Calculated properties

## Sr<sub>2</sub>Rh<sub>3</sub>Zn (space group No. 166)
PBEsol results
atomic volume: 18.6 Å^3/atom

## ZrMoN<sub>2</sub> (space group No. 174)
PET-OMAD-S (machine-learned potential) results
G<sub>H</sub>: 132.4 GPa
aggregate Young's modulus Y (VRH): 340.7 GPa
c<sub>11</sub>: 413.3 GPa
c<sub>12</sub>: 211.8 GPa
c<sub>13</sub>: 153.6 GPa
c<sub>33</sub>: 534.6 GPa